First-principles data

When trigonal Mg$_{2}$Cd$_{2}$SSe$_{3}$ (P3m1) is calculated with MS1, the theoretical direct gap E$_{g}$,dir is 1.773 eV.